DFT results

| Crystal | Space group | System | Method | Remark | Result |
|---|---|---|---|---|---|
| Al7P6As | #44 | neutral P vacancy (site 1 of 3), 28-atom simulation cell | GGA-PBEsol | doubtful | calculated maximum bandgap in the neighbourhood of the Fermi energy 0.309 eV |
| Ba2LaRuO6 | R-3 | Se substituting for O, 1 in 18 | ωB97X | not the ground state | calculated maximum bandgap in the neighbourhood of the Fermi energy 6.078 eV; calculated occupied-unoccupied gap 6.078 eV; total magnetic moment per cell 9 μB; max. atomic spin moment m_s 2.267 μB |